DFT results

| compound | space group | system | method | 3D migration barrier [eV] |
|---|---|---|---|---|
| MoAl5 | P6322 | Al migration by the vacancy mechanism, path: the easiest that leads in all three directions | r2SCAN on a learned potential's paths | 0.82 |